Cu in Fm-3m, no. 225, cleavage along the (211) plane, cut between atomic planes 0.73 Å apart by RPBE on rescaled r2SCAN geometries (remark: not checked against measurements) -> relaxed work of separation (both faces together, in the 1×1 cell) 2.56 J/m², rigid work of separation (both faces together, unrelaxed) 2.62 J/m², peak traction (in rigid separation, estimated at r2SCAN's peak opening) 17.4 GPa
RuSi in Pm-3m, no. 221, cleavage along the (100) plane, with a stepped cut in a cell of 4.12 × 4.12 Å by r2SCAN+rVV10 on r2SCAN geometries (remark: not checked against measurements; r2SCAN probably overstates the clean faces' magnetism) -> relaxed work of separation (both faces together, for the lowest structure found in r2SCAN) 4.42 J/m²
IrAl in Pm-3m, no. 221, cleavage along the (110) plane, cut between atomic planes 2.12 Å apart, with Ir and Al outermost on both sides by r2SCAN meta-GGA (remark: not checked against measurements) -> relaxed work of separation (both faces together, in the 1×1 cell) 3.95 J/m², rigid work of separation (both faces together, unrelaxed) 4.43 J/m², peak traction (in rigid separation) 33.1 GPa, opening at the peak traction 0.45 Å, rigid work of separation per broken bond 0.44 eV
Pt2Si in I4/mmm, no. 139, cleavage along the (101) plane, cut between atomic planes 1.64 Å apart, with Pt outermost on both sides by RPBE on rescaled r2SCAN geometries (remark: not checked against measurements) -> relaxed work of separation (both faces together, in the 1×1 cell) 2.11 J/m², rigid work of separation (both faces together, unrelaxed) 2.49 J/m², peak traction (in rigid separation, estimated at r2SCAN's peak opening) 20.6 GPa